[HSE06 on r²SCAN+rVV10 geometries] slab model of the monoclinic HfO2 (010) surface (P21/c, free-standing, 6 cation layers), surface substitution 3 O → 2 N, coverage 1 per 26 Å² on each side (remark: this method missed its lab check; the k-mesh can miss a band edge): ionisation energy I from bulk E_v (mean of top and bottom faces) = 9.02 eV
[HSE06 on r²SCAN+rVV10 geometries] substrate-free ZrO2 film 6 cation layers thick, cut parallel to the (100) plane of the antipolar Pbca crystal, indices referred to a 10.1 × 5.3 × 5.1 Å cell, 2 O adsorbed as peroxide per 27 Å² surface cell on each side (remark: not checked against measurements; the k-mesh can miss a band edge): VBM depth below the mean vacuum level of the two faces = 8.77 eV, E_vac − E_CBM averaged over both faces = 4.82 eV, calculated electronic band gap (counting any surface states) = 3.95 eV
[r²SCAN+rVV10] isolated slab with 6 metal-atom layers built from bulk ferroelectric Pca21 Hf0.5Zr0.5O2 in the (101) orientation, [001] polar axis, Hf and Zr on alternating atomic planes, pristine surfaces (remark: the same calculation in HSE06 missed its lab check; the k-mesh can miss a band edge): IP (bulk VBM, P⁺ surface) = 6.55 eV, bulk-based ionization potential (IP) of the negative polar face = 7.46 eV